Computed values

Calculations on WC-type niobium nitride (P-6m2, hexagonal) (r2SCAN-relaxed structure) with HSE06 + Boltzmann transport with a constant mean free path (remark: the same calculation in r2SCAN missed its lab check; its Fermi surface is small, so slight doping could change this greatly) yield an ordinary RH (B ∥ a, B → 0, 295 K) of 80.3 ×10⁻¹⁰ m³/C, a low-field ordinary RH (295 K, H ∥ c) of 75.6 ×10⁻¹⁰ m³/C and an ordinary RH at 295 K (low-field limit, directional average, negative if electron-like) of 78.7 ×10⁻¹⁰ m³/C.
Calculations on tetragonal (P42/nmc) Hf0.5Zr0.5O2 with Mg on 3.12% of the cation sites and compensating vacancies on 1.56% of the O sites (clamped to the polar phase's (111) plane at -1% biaxial strain, in its own lowest orientation, one quasi-random Zr16Hf15MgO63 cell) with r2SCAN+rVV10 (remark: the tetragonal cell is distorted, and is tetragonal only on average) yield a cell volume per cation of 33.27 Å3 and a σ∥ (mean in-plane stress, tensile positive) of -0.6 GPa.
With PBEsol on rescaled r2SCAN geometries, we obtain for phosphorus hopping between interstitial positions in nickel monosilicide (Pnma, orthorhombic) (in its equilibrium configuration P kicks out a host Ni atom and occupies its site) (remark: not checked against measurements; reaching this path from the most stable site may cost more) a classical (001) in-plane migration barrier (no ZPE) of 1.78 eV and an Em in the (001) plane (incl. r2SCAN ZPE) of 1.76 eV.
With transition-state theory on HSE06-D3(BJ)//r2SCAN+rVV10, we obtain for the reaction MoCl5 → MoCl4* + Cl* at a full inhibitor layer of acetylacetone (enol) (bound by Hacac + OH* → C5H7O2* + H2O; 2.0 per nm²) on a-TiO2 (4.1 OH/nm²) (surface cell area 1.46 nm², p = 10 Pa) (remark: not checked against measurements; from a constrained structure, not a true saddle; one patch of a glass that a learned potential made; the top may be a constrained point on the way into the layer; with estimated vibrations) a log10 of the forward rate constant from the adsorbed state (s⁻¹) at 400 °C of 11.7.
With DD-r2SCAN, we obtain for phosphorus replacing gallium (P_Ga) in monoclinic gallium oxide (most stable configuration of each charge state) (remark: not checked against measurements) a relaxation volume in charge state +2 with the Fermi level at the valence band maximum of -2.3 Å3, an Ω_rel for q = +2 with EF at the conduction-band minimum of 12.1 Å3, a rate of change of the formation energy with equibiaxial tensile strain in (001), charge +2, Fermi level at the top of the valence band of 45 meV/% and a rate of change of formation energy with axial tensile strain, stress applied along [100] only, charge +2, electron chemical potential at the valence band maximum of -16 meV/%.
With CCSD(T)//ωB97X-D3(BJ), we obtain for the I⁻ + Au channel in DEA to gaseous AuI (remark: not checked against measurements) a 0 K thermochemical limit for the reaction of -0.63 eV.
Calculations on the band of the antisymmetric Mo-Cl stretch of Cl bonded to Mo (the higher in wavenumber of 2 such; one mode per cell) at the reacting site before the step O-MoCl4* + H2O + H2O → O-MoCl3(OH)* + HCl + H2O (earlier: MoCl5 binds at O-H and loses Cl as HCl) on OH-terminated α-cristobalite SiO2(101) with 4.9 single Si-OH groups per nm² (lateral cell size 1.6 nm²) with r2SCAN+rVV10 (remark: not checked against measurements) yield an absolute IR intensity A per cell (E-field perpendicular to the surface) of 0.3 km/mol.
With LDA, we obtain for wurtzite GaN:Ge with 6.25% cation-site substitution and 2.08% of cation sites vacant for charge compensation (zero stress, single Ga44Ge3N48 SQS, lowest-energy unconstrained switching path found, 48 f.u. reversed) (remark: not checked against measurements) a ferroelectric switching barrier of 102.2 meV per formula unit.